At the r2SCAN+rVV10 with HSE06 band edges level, spinel Mg2GeO4(111) on top of trigonal Mg3Nb6O11(0001) shows a barrier height for holes going from the film to the substrate of -3.74 eV and a barrier height for electrons going from the substrate to the film of 0.326 eV.
According to r2SCAN+rVV10 with HSE06 band edges, Pm-3m Ca3BiN(100) on I4/mmm Sr4P2O(001) has a barrier height for holes going from the film to the substrate of 1.95 eV and a barrier height for electrons going from the substrate to the film of 0.754 eV.
At the r2SCAN+rVV10 with HSE06 band edges level, tetragonal PbTiO3(100) on top of tetragonal Pb2ZrTiO6(110) [perovskite (100)] shows a barrier height for holes going from the film to the substrate of 0.0933 eV.
At the r2SCAN+rVV10 with HSE06 band edges level, rhombohedral YOF(0001) on top of tetragonal Sr2ZnN2(001) shows a barrier height for holes going from the film to the substrate of -5.21 eV and a barrier height for electrons going from the substrate to the film of -0.167 eV.
According to r2SCAN+rVV10 with HSE06 band edges, cubic ZrO2(111) on top of hexagonal MoTe2(0001) has a barrier height for holes going from the film to the substrate of -2.38 eV and a barrier height for electrons going from the substrate to the film of 1.41 eV.
According to r2SCAN+rVV10 with HSE06 band edges, P-3m1 Ba5Ta4O15(0001) on P63/mmc WSe2(0001) has a barrier height for holes going from the film to the substrate of -1.07 eV and a barrier height for electrons going from the substrate to the film of 1.87 eV.
At the r2SCAN+rVV10 with HSE06 band edges level, Pnma SrZnO2(001) on P63/mmc WSe2(0001) shows a barrier height for holes going from the film to the substrate of -1.56 eV and a barrier height for electrons going from the substrate to the film of 0.877 eV.
At the r2SCAN+rVV10 with HSE06 band edges level, Fm-3m YN(100) on P42/nmc ZrO2(001) shows a barrier height for holes going from the film to the substrate of 2.50 eV and a barrier height for electrons going from the substrate to the film of -2.13 eV.
At the r2SCAN+rVV10 with HSE06 band edges level, monoclinic AsS2(100) on top of orthorhombic Ta3N5(001) shows a barrier height for holes going from the film to the substrate of -0.0753 eV and a barrier height for electrons going from the substrate to the film of -0.259 eV.
At the r2SCAN+rVV10 with HSE06 band edges level, trigonal SrZn2As2(0001) on top of cubic GaAs(111)A, lattice match 3 shows a barrier height for holes going from the film to the substrate of 0.217 eV and a barrier height for electrons going from the substrate to the film of -0.00114 eV.
According to r2SCAN+rVV10 with HSE06 band edges, P-31m BaSb2O6(10-11) on C2/c Ta2O5(100) has a barrier height for holes going from the film to the substrate of -0.639 eV and a barrier height for electrons going from the substrate to the film of -0.460 eV.
At the r2SCAN+rVV10 with HSE06 band edges level, cubic K2O(111) on top of hexagonal MoTe2(0001) shows a barrier height for holes going from the film to the substrate of 0.195 eV and a barrier height for electrons going from the substrate to the film of 2.20 eV.
According to r2SCAN+rVV10 with HSE06 band edges, perovskite KTaO3(100) on top of cubic SrTiO3(100) has a barrier height for holes going from the film to the substrate of -0.780 eV and a barrier height for electrons going from the substrate to the film of -0.686 eV.
At the r2SCAN+rVV10 with HSE06 band edges level, C2/m Ga2O3(100) on I-4 ZnAl2Te4(100) shows a barrier height for holes going from the film to the substrate of -1.74 eV and a barrier height for electrons going from the substrate to the film of 0.232 eV.
At the r2SCAN+rVV10 with HSE06 band edges level, tetragonal CaHCl(001) on top of PbFCl-type CaHBr(001) shows a barrier height for holes going from the film to the substrate of 0.573 eV and a barrier height for electrons going from the substrate to the film of 0.341 eV.
At the r2SCAN+rVV10 with HSE06 band edges level, R-3m NaLuS2(10-14) on I-42d CuInSe2(110) shows a barrier height for holes going from the film to the substrate of -1.27 eV and a barrier height for electrons going from the substrate to the film of 1.23 eV.
According to r2SCAN+rVV10 with HSE06 band edges, cubic AlAs(110) on top of monoclinic XeF4(10-2) has a barrier height for holes going from the film to the substrate of 0.200 eV and a barrier height for electrons going from the substrate to the film of -2.47 eV.
At the r2SCAN+rVV10 with HSE06 band edges level, Pnma Sb2Se3(100) on I-42d CuInSe2(110) shows a barrier height for holes going from the film to the substrate of -0.650 eV and a barrier height for electrons going from the substrate to the film of -0.0504 eV.
According to r2SCAN+rVV10 with HSE06 band edges, orthorhombic PtF4(010) on top of cubic Si(100), lattice match 2 has a barrier height for holes going from the film to the substrate of -2.44 eV and a barrier height for electrons going from the substrate to the film of -0.258 eV.
According to r2SCAN+rVV10 with HSE06 band edges, hexagonal CdS(10-10) on top of tetragonal CuInSe2(101) has a barrier height for holes going from the film to the substrate of -1.35 eV and a barrier height for electrons going from the substrate to the film of 0.0995 eV. When the interface of CdS with CuInSe2 is measured, the valence band offset is 0.8 eV (in size, core-level XPS) and the conduction band offset is 0 eV (in size, film, Cu-poor polycrystalline CuInSe2, chemical-bath CdS, S/Se intermixed interface, inverse photoemission and photoemission).
According to r2SCAN+rVV10 with HSE06 band edges, Pbcm TlF(001) on F-43m InP(110) has a barrier height for holes going from the film to the substrate of -1.80 eV and a barrier height for electrons going from the substrate to the film of 0.311 eV.
At the r2SCAN+rVV10 with HSE06 band edges level, hexagonal CdSe(10-10) on top of SiC(100) (F-43m), lattice match 2 shows a barrier height for holes going from the film to the substrate of 0.252 eV and a barrier height for electrons going from the substrate to the film of -0.514 eV.
According to r2SCAN+rVV10 with HSE06 band edges, orthorhombic SrSnO3(001) on top of cubic Ge(110), lattice match 2 has a barrier height for holes going from the film to the substrate of -3.56 eV and a barrier height for electrons going from the substrate to the film of -0.659 eV.
According to r2SCAN+rVV10 with HSE06 band edges, cubic CaO(100) on top of tetragonal AlGaAs2(100) [zincblende (110)] has a barrier height for holes going from the film to the substrate of -2.79 eV and a barrier height for electrons going from the substrate to the film of 0.774 eV.
According to r2SCAN+rVV10 with HSE06 band edges, trigonal MgBr2(0001) on top of cubic Si(111) has a barrier height for holes going from the film to the substrate of -2.85 eV.
According to r2SCAN+rVV10 with HSE06 band edges, cubic HfPdSn(110) on top of monoclinic SrNb2O6(010) has a barrier height for holes going from the film to the substrate of 3.91 eV and a barrier height for electrons going from the substrate to the film of -0.0200 eV.
According to r2SCAN+rVV10 with HSE06 band edges, F-43m BP(110) on P-4m2 Si3Ge(112) [diamond structure (110)] has a barrier height for holes going from the film to the substrate of -0.168 eV and a barrier height for electrons going from the substrate to the film of 0.958 eV.
At the r2SCAN+rVV10 with HSE06 band edges level, monoclinic Cu2SiS3(010) on top of orthorhombic Gd3NbO7(100) (remark: 4f levels left out) shows a barrier height for holes going from the film to the substrate of 2.70 eV and a barrier height for electrons going from the substrate to the film of 0.950 eV.
According to r2SCAN+rVV10 with HSE06 band edges, P4/nmm LaCuOSe(102) on C2/m BiSe2(100) has a barrier height for holes going from the film to the substrate of 0.472 eV and a barrier height for electrons going from the substrate to the film of 2.15 eV.
According to r2SCAN+rVV10 with HSE06 band edges, cubic InAs(100) on top of orthorhombic PtGeSe(010) has a barrier height for holes going from the film to the substrate of 0.0767 eV and a barrier height for electrons going from the substrate to the film of -0.530 eV.
According to r2SCAN+rVV10 with HSE06 band edges, monoclinic SrNb2O6(101) on top of hexagonal Si3N4(11-20) has a barrier height for holes going from the film to the substrate of 1.21 eV and a barrier height for electrons going from the substrate to the film of -0.0723 eV.
According to r2SCAN+rVV10 with HSE06 band edges, R-3m KLaO2(10-14) on R-3c Al2O3(11-23) has a barrier height for holes going from the film to the substrate of 0.898 eV and a barrier height for electrons going from the substrate to the film of -2.17 eV.